Simulation summary

| Crystal | System | Theory | Remark | Fermi level above the amorphous In2O3 VBM at which charge states +2 and +1 have equal formation energy [eV] |
|---|---|---|---|---|
| O_i point defect near the interface of a-HfO2 on a-In2O3 | a-HfO2, 0.0 Å from interface 1, neighbours 1 Hf + 2 O at q = +2, 2 Hf + 1 In at q = -2 | HISS | one site in one model; not converged with the cell's size; the same calculation in HSE06 missed its lab check | 1.34 |